crystal & symmetry & method & Debye temperature derived from elastic moduli [K] \\
\hline
BeOsSi & I4mm & N12 & 625.2 \\
AlGa2N2P & No. 156 & PBEsol & 534.9 \\
ordered W1.5Mo1.5Al & No. 25 & PBEsol & 452.9 \\
Br6CdTi & No. 148 & HSE06 & 177.2 \\
CaPbSSe & R3m & PBEsol & 264.0 \\
La2RhTe & R-3m & PBEsol & 209.8 \\
NbCo2Cu & P4/mmm & PBEsol & 496.2 \\
InN3Sc2 & No. 47 & PBEsol & 689.1 \\
CdMgTe4Zn2 & No. 111 & PBEsol & 192.2 \\
CrF5Li2O & No. 8 & PBEsol & 355.3 \\
IrRuW2 & No. 139 & HSE12s & 425.4 \\
Ru3W & No. 59 & MACE-MPA-0 (machine-learned potential) & 450.4 \\
Cs3AuI2 & I4/mmm & PBEsol & 88.55 \\
AgInY2 & No. 123 & PBEsol & 247.3 \\
CsMg4Bi3 & P4/mmm & PBEsol & 166.8 \\
At3Ba4H4I & No. 107 & PBEsol & 172.4 \\
ordered Mg0.5Zn0.5Y & No. 123 & vdW-DF2 & 251.0 \\
AlGa2PSb2 & No. 156 & PBEsol & 294.3 \\
RhMg & R-3m & PBEsol & 405.0 \\
PbRh2Sn3 & No. 42 & PBEsol & 269.0 \\
GeSbF5 & C2/c & PBEsol & 218.8 \\
CaSe3Sr2 & No. 164 & PBEsol & 284.8 \\
vanadium monoselenide (VSe) & No. 187 & r2SCAN & 497.4 \\
ordered InP0.6As0.4 & No. 5 & MACE-MPA-0 (machine-learned potential) & 252.8 \\